Crystal  System  Theory  Shortest bond from adsorbate S to surface Zr [Å]  Shortest S-H···O hydrogen bond length, from adsorbate H to acceptor O [Å]  Largest S-H bond length change, adsorbed minus free molecule [Å]
H2S on hydroxylated m-ZrO2(-111) (2.3 terminal OH, 2.3 bridging OH, 2.3 H2O per nm²)  molecularly adsorbed at 0.75 per nm²  r2SCAN+rVV10  2.91  2.18  0.008